TaNbMo₂Se₈ in Cm, no. 8 by MACE-MPA-0 (machine-learned potential) (remark: doubtful: it includes the strain energy of another functional's geometry) => mixing energy relative to TaMoSe₄ and NbMoSe₄ in the C2/m structure 0.085 meV per atom